MgZnSnAs2Se in Imm2, temperature: 300 | Boltzmann equation in PET-MAD, on a structure that the potential relaxed and DFT didn't | share of the lattice thermal conductivity that is tunnelling between modes at 300 K by the Boltzmann equation in a learned potential: 0.39 % | share of the heat-carrying phonons' scattering that is by four-phonon collisions at 300 K by the Boltzmann equation in a learned potential: 11.4 % | free path beyond which half of the heat is carried at 300 K by the Boltzmann equation in a learned potential: 186.6 nm | lattice thermal conductivity along a at 300 K by the Boltzmann equation in a learned potential: 15.69 W/(m K) | lattice thermal conductivity along b at 300 K by the Boltzmann equation in a learned potential: 19.01 W/(m K) | lattice thermal conductivity along c at 300 K by the Boltzmann equation in a learned potential: 9.97 W/(m K)
BaMgPt2O6 in P-31m, temperature: 300 | Boltzmann equation in PET-MAD, on a structure that the potential relaxed and DFT didn't | share of the lattice thermal conductivity that is tunnelling between modes at 300 K by the Boltzmann equation in a learned potential: 2.99 % | share of the heat-carrying phonons' scattering that is by four-phonon collisions at 300 K by the Boltzmann equation in a learned potential: 5.4 % | free path beyond which half of the heat is carried at 300 K by the Boltzmann equation in a learned potential: 18.1 nm | lattice thermal conductivity along a at 300 K by the Boltzmann equation in a learned potential: 9.27 W/(m K) | lattice thermal conductivity along b at 300 K by the Boltzmann equation in a learned potential: 9.27 W/(m K) | lattice thermal conductivity along c at 300 K by the Boltzmann equation in a learned potential: 1.70 W/(m K)
Li2ZnF4 in Fd-3m, temperature: 300 | Boltzmann equation in PET-MAD, on a structure that the potential relaxed and DFT didn't | share of the lattice thermal conductivity that is tunnelling between modes at 300 K by the Boltzmann equation in a learned potential: 20.00 % | share of the heat-carrying phonons' scattering that is by four-phonon collisions at 300 K by the Boltzmann equation in a learned potential: 10.0 % | free path beyond which half of the heat is carried at 300 K by the Boltzmann equation in a learned potential: 9.8 nm | lattice thermal conductivity along a at 300 K by the Boltzmann equation in a learned potential: 3.08 W/(m K) | lattice thermal conductivity along b at 300 K by the Boltzmann equation in a learned potential: 3.08 W/(m K) | lattice thermal conductivity along c at 300 K by the Boltzmann equation in a learned potential: 3.08 W/(m K)
BeInAsTe in P3m1, temperature: 300 | Boltzmann equation in PET-MAD, on a structure that the potential relaxed and DFT didn't | share of the lattice thermal conductivity that is tunnelling between modes at 300 K by the Boltzmann equation in a learned potential: 0.15 % | share of the heat-carrying phonons' scattering that is by four-phonon collisions at 300 K by the Boltzmann equation in a learned potential: 11.3 % | free path beyond which half of the heat is carried at 300 K by the Boltzmann equation in a learned potential: 149.2 nm | lattice thermal conductivity along a at 300 K by the Boltzmann equation in a learned potential: 19.33 W/(m K) | lattice thermal conductivity along b at 300 K by the Boltzmann equation in a learned potential: 19.33 W/(m K) | lattice thermal conductivity along c at 300 K by the Boltzmann equation in a learned potential: 13.78 W/(m K)